Calculations on a Zn atom (bonded to 4 O at 1.91 to 2.01 Å) (the higher in coupling of 2 such) in amorphous In-Zn-O with In:Zn = 1:5 (defect-free quenched configuration #3) with r2SCAN with semicore states (remark: such values missed their lab check; a learned potential made the glass) yield an electric quadrupole interaction constant C_Q(⁶⁷Zn) of 19.5 MHz.